orthorhombic Bi<sub>5</sub>Y in Cmmm by r²SCAN+rVV10 => reflectance at 450 nm 68 %, reflectance at 550 nm 72 %, reflectance at 633 nm 74 %, reflectance at 650 nm 73 %
tetragonal GaMoTa<sub>2</sub> in P4/mmm by r2SCAN meta-GGA => reflectance at 450 nm 56 %, reflectance at 550 nm 54 %, reflectance at 633 nm 55 %, reflectance at 650 nm 56 %
tetragonal AgPt<sub>2</sub>B<sub>2</sub> in I4/mmm by r2SCAN meta-GGA => reflectance at 450 nm 52 %, reflectance at 550 nm 53 %, reflectance at 633 nm 45 %, reflectance at 650 nm 44 %
tetragonal AlSc<sub>2</sub>Y in P4/mmm by r2SCAN meta-GGA => reflectance at 450 nm 44 %, reflectance at 550 nm 53 %, reflectance at 633 nm 62 %, reflectance at 650 nm 63 %
tetragonal U<sub>4</sub>LuO<sub>4</sub>S<sub>5</sub> in I4/mmm by r2SCAN meta-GGA => reflectance at 450 nm 25 %, reflectance at 550 nm 23 %, reflectance at 633 nm 20 %, reflectance at 650 nm 19 %
orthorhombic ZrBiO<sub>4</sub> in Cmmm by r2SCAN meta-GGA => reflectance at 450 nm 21 %, reflectance at 550 nm 18 %, reflectance at 633 nm 14 %, reflectance at 650 nm 14 %
cubic PtCo<sub>2</sub>Te<sub>4</sub> in Fd-3m by r2SCAN meta-GGA => reflectance at 450 nm 46 %, reflectance at 550 nm 50 %, reflectance at 633 nm 50 %, reflectance at 650 nm 50 %
SrRhGa3 in I4mm by r2SCAN meta-GGA => reflectance at 450 nm 54 %, reflectance at 550 nm 68 %, reflectance at 633 nm 74 %, reflectance at 650 nm 75 %